* Ti3CdB4 (P-6m2): r2SCAN meta-GGA shear strain at maximum shear stress 4 %, ideal shear strength on the (001) plane along the a axis 2.0 GPa
* Nb4O5 (P4_2/nmc): r2SCAN meta-GGA shear strain at maximum shear stress 16 %, ideal shear strength on the (001) plane along the a axis 19.1 GPa